Simulation summary

r2SCAN meta-GGA gives LiAlCl4 (P21/c) a m_n* at 9° to the bc-plane normal of 0.45 m₀, an electron mass 9° off the c-axis of 0.53 m₀ and an electron effective mass m_e* along the b direction of 0.55 m₀.

r2SCAN meta-GGA gives Yb(CH3ON)2(HCO2)3 (C2) an electron effective mass in a direction tilted 3 degrees from the a axis of 24 m₀.

r2SCAN+rVV10 predicts that C12H12B2F4N4O (P21) has an electron effective mass m_e* along the b direction of 4.2 m₀.

r2SCAN meta-GGA predicts that YAlGeO5 (C2/c) has an electron mass 9° off the c-axis of 0.41 m₀, a m_n* at 9° to the bc-plane normal of 0.47 m₀ and an electron effective mass m_e* along the b direction of 0.51 m₀.

r2SCAN meta-GGA gives Rb3Li2PdF9 (P-3m1) a m_e* (∥ ab) of 4.2 m₀ and an electron effective mass along c of 37 m₀.

r2SCAN meta-GGA predicts that CsNd(SeO3)2 (C2/c) has a m_n* at 16° to the bc-plane normal of 0.94 m₀, an electron mass 16° off the c-axis of 4.0 m₀ and an electron effective mass m_e* along the b direction of 5.5 m₀.

r2SCAN+rVV10 predicts that LiI (P63mc) has a m_e* (∥ ab) of 0.36 m₀ and an electron effective mass along c of 0.35 m₀.

r2SCAN+U predicts that RbCeMnO4 (Imma) has an electron effective mass m_e* along the b direction of 5.1 m₀, an electron effective mass along c of 6.5 m₀ and a m_e* along a of 16 m₀.

r2SCAN meta-GGA predicts that Ra2EuBiO6 (C2/m) has a m_n* at 10° to the bc-plane normal of 4.6 m₀, an electron effective mass m_e* along the b direction of 9.2 m₀ and an electron mass 10° off the c-axis of 9.5 m₀.

r2SCAN meta-GGA predicts that SrIrTeO6 (P312) has a m_e* (∥ ab) of 8.9 m₀.

r2SCAN meta-GGA gives BaY2F8 (I-42m) a m_e* (∥ ab) of 0.56 m₀ and an electron effective mass along c of 0.58 m₀.

r2SCAN meta-GGA gives AgBi3O2(PO4)2 (P1) an electron effective mass along a direction 14° from [1−10] of 0.74 m₀, an electron effective mass along a direction 5° from [110] of 1.1 m₀ and an effective mass of electrons along the ab-plane normal of 8.9 m₀.

r2SCAN+rVV10 gives C18H12CuIN6S2 (P-1) an electron effective mass along a direction 6° from [110] of 6.3 m₀.

r2SCAN meta-GGA predicts that alpha-Mg2P2O7 (P21/c) has a m_n* at 19° to the bc-plane normal of 0.47 m₀, an electron effective mass m_e* along the b direction of 0.48 m₀ and an electron mass 19° off the c-axis of 0.50 m₀.

r2SCAN+U predicts that Ra2ScWO6 (R-3m) has a m_e* (∥ ab) of 1.0 m₀ and an electron effective mass along c of 0.85 m₀.

r2SCAN+rVV10 gives CsTbZnS3 (Cmcm) a m_e* along a of 0.29 m₀, an electron effective mass along c of 1.4 m₀ and an electron effective mass m_e* along the b direction of 1.8 m₀.

r2SCAN meta-GGA predicts that Bi3AuO6 (P2/m) has an electron effective mass m_e* along the b direction of 0.69 m₀, an electron effective mass in a direction tilted 8 degrees from the a axis of 1.2 m₀ and an electron effective mass at 8° from the normal to the ab plane of 4.5 m₀.

r2SCAN+rVV10 gives CsCmPo2 (R-3m) a m_e* (∥ ab) of 0.47 m₀ and an electron effective mass along c of 0.90 m₀.

r2SCAN+rVV10 predicts that C7H13BF3N (P21/m) has an electron effective mass m_e* along the b direction of 0.81 m₀, an electron effective mass at 3° from the normal to the ab plane of 0.88 m₀ and an electron effective mass in a direction tilted 3 degrees from the a axis of 0.99 m₀.

r2SCAN+rVV10 predicts that MgCd5Cl12 (C2/m) has a m_e* along a of 0.38 m₀, an electron effective mass m_e* along the b direction of 0.38 m₀ and an effective mass of electrons along the ab-plane normal of 0.48 m₀.

r2SCAN meta-GGA predicts that Rb2SrThO4 (P2/m) has an electron effective mass m_e* along the b direction of 0.48 m₀, a m_n* at 6° to the bc-plane normal of 0.56 m₀ and an electron mass 6° off the c-axis of 0.70 m₀.

r2SCAN+U gives CaV2O5 (Pmmn) a m_e* along a of 1.4 m₀ and an electron effective mass along c of 28 m₀.

r2SCAN+U predicts that Sr3Co2O4Cl2 (I4/mmm) has a m_e* (∥ ab) of 1.4 m₀ and an electron effective mass along c of 34 m₀.

r2SCAN+rVV10 predicts that RaPb2Se3 (Immm) has an electron effective mass m_e* along the b direction of 0.098 m₀, a m_e* along a of 0.75 m₀ and an electron effective mass along c of 1.3 m₀.